At the HSE level, O-site vacancy in a low-density amorphous InGaZnO4 model (5.24 g/cm³) (168-atom supercell, sample 6, E_F at the CBM, referenced to ½O2) (remark: a learned potential made the glass; not checked against measurements) shows a ΔE_f of the most stable configuration among the sites, q = 0 of 2.45 eV.

According to GGA-PBEsol, wurtzite-structure AlN containing 8.33 at.% zinc and 8.33 at.% titanium relative to total cations ((0001) film, -1% biaxial strain, one Al40Zn4Ti4N48 SQS) (remark: the same calculation in r2SCAN+rVV10 missed its lab check) has a basal-plane high-frequency permittivity ε_∞,11, 3 ∥ c of 5.10 and a high-frequency dielectric constant parallel to the c axis of 5.59.

At the B3LYP-D4/C-PCM level, the second transition state for Si-N bond cleavage in the silicon nitride cluster model Si(NH2)(OH)2-NH2 by HF in water (3 further explicit waters, etchant at 1 mol/L, associative path; at this point: Si-N breaks) shows a length of the Si–N bond to the leaving group of 2.876 Å and a magnitude of the imaginary wavenumber of 81 cm-1.

According to ωB97M-V//ωB97X-D3(BJ), the gas-phase dissociative ionization e⁻ + OsOF → OsO⁺ + F + 2 e⁻ (remark: not checked against measurements; a ground state's spin is unsure) has a thermochemical onset at 0 K of 14.47 eV.

According to harmonic transition-state theory on optB88-vdW//rev-vdW-DF2, the reaction Ru(acac)2(CO)2* + O* → Ru(acac)2(CO)* + CO2* on Ru(0001) (acac: acetylacetonate) (remark: the same calculation in rev-vdW-DF2 missed its lab check on barriers; only an estimate, as no saddle converged) has a log10 of the forward rate constant in s⁻¹ at 200 °C, per site at unit coverages of 0.5, a log10 of the forward rate constant in s⁻¹ at 300 °C, per site at unit coverages of 2.6, a log10 of the forward rate constant in s⁻¹ at 400 °C, per site at unit coverages of 4.2 and a common logarithm of the rate constant of the back reaction in s⁻¹ per site, at 300 °C and unit coverages of 3.3.

At the HSE06 on r2SCAN+rVV10 geometries level, Sn-substituted Hf0.5Zr0.5O2 with the tetragonal P42/nmc structure and an Sn cation fraction of 12.5% (fully relaxed, single Hf14Zr14Sn4O64 SQS) (remark: not checked against measurements) shows an offset of the highest occupied level from that of the polar Pca2_1 phase, aligned at the anions of -0.08 eV and a CBO with respect to the polar Pca21 phase, aligned at the anions of 0.06 eV.

According to rev-vdW-DF2, Rh5 cluster adsorbed on graphene (putative global minimum, unreacted with the surface) (remark: the same calculation in r2SCAN+rVV10 missed its lab check) has an energy gain per atom on clustering of isolated adatoms (positive if clustering is favourable) of 1.58 eV, an energy required to detach a single atom from the cluster onto the bare surface as an isolated adatom of 2.33 eV, an energy per atom relative to the bulk metal of 2.64 eV, an average energy per atom needed to remove all atoms of the cluster from the surface to vacuum as free atoms of 3.47 eV and a fragmentation energy into adsorbed clusters of 3 and 2 atoms of 3.52 eV.

According to ωB97M-V//ωB97X-D3(BJ), the gas-phase dissociative electron attachment e⁻ + Ta(NtBu)(OH)3 → Ta(OH)3 + NtBu⁻ (remark: not checked against measurements) has a thermochemical onset at 0 K of 5.47 eV.

At the ωB97X-D3(BJ) level, gaseous ZnMe(NC4H8)⁺ (doublet, cation of: methyl(pyrrolidino)zinc) shows a zero-point energy E_ZP of 4.200 eV.

At the r²SCAN level, a Zn atom (bonded to 4 O; 3.75 Å from the defect) at interstitial H (charge +1; as a hydroxyl; nearest metals In at 2.6 Å, In at 2.8 Å, Ga at 2.8 Å, In at 2.9 Å and Ga at 3.1 Å) in amorphous In-Ga-Zn oxide (In:Ga:Zn = 2:1:1) (remark: not checked against measurements; a learned potential made the glass; without the cell's charged background, about 0.2 eV higher per unit of positive charge; with the core hole its sign may differ) shows an initial-state Zn 1s core-level binding energy shift relative to the Zn average in the defect-free film of -0.41 eV and a Zn 1s binding energy shift in the initial-state approximation, relative to the same atom without the defect of 0.05 eV.

At the optB88-vdW//rev-vdW-DF2 level, the reaction Sc(MeCp)3* + H* → Sc(MeCp)2* + MeCpH* on Al/Sc-terminated Al3Sc(111) (MeCpH: 1-methylcyclopentadiene) (remark: the same calculation in rev-vdW-DF2 missed its lab check; the saddle is only one stage's, and another may be higher; DFT didn't follow the whole path) shows an E_TS − E_IS, with the reactants adsorbed separately as the initial state of 1.37 eV.

At the rev-vdW-DF2 on r2SCAN+rVV10 geometries level, single Al atom on free-standing graphene with a six-atom vacancy (one ring removed) whose 6 edge atoms are substituted by N (remark: the same calculation in r2SCAN+rVV10 missed its lab check) shows an E_ads at the most favorable site, referenced to the isolated atom, positive for binding of 4.22 eV and an energy at the global minimum site vs. adatom on the pristine sheet of -3.07 eV.

At the GGA-PBEsol level, wurtzite-structure AlN containing 8.33 at.% magnesium and 8.33 at.% zirconium relative to total cations (fully relaxed, single Al40Mg4Zr4N48 SQS) shows a low-frequency dielectric constant for E ⊥ c, clamped cell of 9.15 and a clamped static relative permittivity along the c axis of 11.98.

At the rev-vdW-DF2 level, SiCl/W(110) (1.14 nm² of surface per periodic cell) (remark: at best metastable in rev-vdW-DF2; a forced packing, past saturation; lies above a mixture of thinner and denser layers in rev-vdW-DF2) shows a φ (coverage 11.4 nm⁻²) of 4.80 eV, a Bader net charge per adsorbed species (mean) at 11.4/nm² of -0.12 e, a φ (coverage 13.2 nm⁻²) of 4.58 eV and a Bader net charge per adsorbed species (mean) at 13.2/nm² of -0.12 e.

According to scalar-relativistic LDA, an isolated Se⁰–Pd⁰ atom pair (most stable electronic state found, E = 0 for the dissociated atoms) (remark: not checked against measurements) has an interaction potential at an internuclear distance of 0.8 Å of 449.1 eV, an interaction potential at an internuclear distance of 0.9 Å of 279.3 eV, an interaction potential at an internuclear distance of 1 Å of 171.3 eV, an interaction potential at an internuclear distance of 1.1 Å of 104.2 eV, an interaction potential at an internuclear distance of 1.2 Å of 62.94 eV and an interaction potential at an internuclear distance of 1.3 Å of 37.54 eV.

At the RPBE level, a 2-atom Sb cluster on Mo(110) (lowest form found, unreacted with the surface) (remark: the same calculation in r2SCAN+rVV10 missed its lab check) shows an energy gain per atom on clustering of isolated adatoms (positive if clustering is favourable) of -0.11 eV, an energy required to detach a single atom from the cluster onto the bare surface as an isolated adatom of -0.21 eV and an average energy per atom needed to remove all atoms of the cluster from the surface to vacuum as free atoms of 4.02 eV.